{"compound": "gas-phase ion-pair formation e⁻ + Si(NMe2)(OH) → Si(OH)⁻ + NMe2⁺ (rearranged) + e⁻", "method": "CCSD(T)//ωB97X-D3(BJ)", "remark": "not checked against measurements", "thermochemical threshold energy at 0 K [eV]": 9.38}